At the PET-OMat-S (machine-learned potential) level, a neutral Cs vacancy in Cs2MgI4 (space group I4/mmm) (35-atom cell, from the pure elements) shows a defect formation energy of 3.23 eV.

At the PBEsol level, an Ag substitutional on Cu in Ba2CuO4 (space group I4/mmm, #139) (on 1 of 5 sublattice sites) shows an energy of substitution of 1.01 eV.

At the r²SCAN level, a Ti2Rh(001) slab (space group I4/mmm, #139) (19.4 Å thin film) shows a WF of 4.20 eV.

According to LDA, a 2D sheet of ordered InSe0.5S0.5 (space group P6_3mc, #186) (4-layer stack) has a calculated bandgap of 0.69 eV.